Computed values

V3Zn6Al2Ga (space group No. 12), -0.75% (001) biaxial strain by DFT-r2SCAN -> unit cell dimension a 9.321 Å, b 5.285 Å, c-axis lattice parameter 6.612 Å, theoretical density 6.822 g/cc, average nearest-neighbor distance ⟨dNN⟩ 2.638 Å, minimum distance from Al to its nearest neighbors 2.642 Å